DD-PBE0 on HSE06 geometries gives In-site Bi (Bi_In) in bixbyite indium oxide [#206] (charge +1, spin 1/2, on the In site with 6 O at a mean 2.19 Å, about C2 symmetry, nucleus: In with 6 O at 2.11 to 2.26 Å, 3.44 Å from the atom with the most spin, mean of 2 alike) a C_Q(¹¹⁵In) of 154 MHz and a N↑ − N↓ in the atom's Voronoi cell of -0.001 electrons.